rubidium sodium indium bromide (Rb<sub>2</sub>Na<sub>3</sub>InBr<sub>6</sub>) (C2/m, no. 12) by r²SCAN+rVV10 → hole mass (at 23° from c) 0.81 m_e, hole mass (at 12° from [101]) 1.8 m_e, hole mass (along b) 3.9 m_e
Na(H3PO4)(HSO4) (P21) by r²SCAN+rVV10 → hole mass (along a) 8.2 m_e, hole mass (along b) 30 m_e
Cs3Ca2Br3Cl4 (Immm) by r²SCAN+rVV10 → hole mass (along b) 1.7 m_e
AcOI (P4/nmm, no. 129) by r²SCAN+rVV10 → hole mass (in the ab plane) 1.6 m_e, hole mass (along c) 1.4 m_e
C<sub>3</sub>H<sub>11</sub>N<sub>6</sub>O<sub>3</sub>PS<sub>2</sub> (P-1, no. 2) by r²SCAN+rVV10 → hole mass (at 3° from b) 5.2 m_e, hole mass (at 16° from the normal to the ab plane) 9.7 m_e
C<sub>15</sub>H<sub>10</sub>ClNO<sub>2</sub> (P-1, no. 2) by r²SCAN+rVV10 → hole mass (at 6° from the normal to the bc plane) 4.5 m_e, hole mass (at 19° from [01−1]) 6.6 m_e, hole mass (at 9° from [011]) 16 m_e
potassium lithium lead oxide (K<sub>2</sub>Li<sub>2</sub>PbO<sub>4</sub>) (C2/m, no. 12) by r2SCAN meta-GGA → hole mass (along a) 3.0 m_e, hole mass (normal to the ab plane) 4.8 m_e, hole mass (along b) 6.6 m_e
hardystonite (Ca<sub>2</sub>ZnSi<sub>2</sub>O<sub>7</sub>) by r2SCAN meta-GGA → hole mass (in the ab plane) 6.0 m_e, hole mass (along c) 2.1 m_e
lithium neodymium thulium selenide (Li<sub>3</sub>NdTm<sub>2</sub>Se<sub>6</sub>) (C2/m, no. 12) by r2SCAN meta-GGA → hole mass (normal to the ab plane) 0.35 m_e, hole mass (along a) 1.9 m_e, hole mass (along b) 1.9 m_e
orthorhombic PrLi2K5F10 (Pnma) by r2SCAN meta-GGA → hole mass (along a) 6.3 m_e, hole mass (along b) 44 m_e
lutetium tungsten oxide (Lu<sub>2</sub>WO<sub>6</sub>) (P2/c, no. 13) by r2SCAN meta-GGA → hole mass (at 30° from c) 4.3 m_e, hole mass (along b) 6.3 m_e, hole mass (at 30° from the normal to the bc plane) 24 m_e
In<sub>2</sub>HfTeO<sub>8</sub> (Cmmm, no. 65) by r2SCAN meta-GGA → hole mass (along a) 0.57 m_e, hole mass (along c) 2.1 m_e, hole mass (along b) 5.1 m_e